First-principles data

monoclinic ZrO2 (space group P2_1/c), complex formed by a F substitutional on O and a Si substitutional on Zr (FO–SiZr), charge 0, spin 1/2, on the O site with 4 Zr at a mean 2.21 Å, about C1 symmetry, nucleus: F with 3 Zr at 2.21 to 2.33 Å and 1 O at 2.48 Å, part of the defect, 2.76 Å from the atom with the most spin | r²SCAN on HSE06 geometries (remark: this charge is never the stable one) | net spin on the atom (in its Voronoi cell): 0.049 electrons
α-cristobalite SiO2(101) with 4.9 single silanols per nm², band of the bend of OH bonded to Si (mixed with the motion of the slab's own bonds; the lower in wavenumber of 2 such; one mode per cell) at the reacting site after the step O-HfCl3* + MeNH2 → O-HfCl2(NHMe)* + HCl (earlier: HfCl4 binds at O-H and loses Cl as HCl), 1.6 nm² cell | r²SCAN+rVV10 (remark: not checked against measurements; the product may have lower forms; less sure, as it couples to atoms that were held) | infrared intensity (per cell, field normal to the surface): 110 km/mol
InGaZnO4 (space group P2/m), complex formed by a Li substitutional on Zn and a N substitutional on O (LiZn–NO), cation-ordered structure, O site coordinated by 2 Ga + 2 Zn, average distance 1.99 Å, total magnetic moment 1 μB for q = +3 and 2 μB for q = +2, metastable configuration for q = +2 | hybrid DFT (HSE06) (remark: one charge is never the lowest (negative U); such energies were too low in their lab check) | vertical photoionization energy (electron release from charge +2): 2.01 eV | vertical emission energy if radiative (hole capture at charge +2): 1.01 eV
fluorinated monoclinic HfO2(001), with 7.6 bridging F per nm², F atom (bonded to C; one of 3 alike) of intact adsorbed CF4, coverage 0.95 per nm² | r²SCAN ΔSCF on r²SCAN+rVV10 geometries (remark: its lab check passed, but had no case like this; one of several forms of this termination; the surface is metastable, as it has a lower form) | core-level F 1s binding energy (from the vacuum level of the adsorbate-free surface, calibrated to one measured line): 695.14 eV